r2SCAN on HSE06 geometries gives the (V(Ga)–O(N)) defect complex in wurtzite gallium nitride (P63mc) (charge +1, spin 3/2, about Cs symmetry, nucleus: Ga with 4 N at 1.93 to 1.95 Å, 1.93 Å from the atom with the most spin) (remark: a state with opposed spins is lower; the ground state is unsure; the isotropic part lacks core polarization; in a test radical the isotropic part was over 25% off the all-electron value) an A_iso(⁶⁹Ga) of -34.7 MHz and a Ga-69 dipolar hyperfine constant A_dip (A∥ = A_iso + 2A_dip) of 0.41 MHz.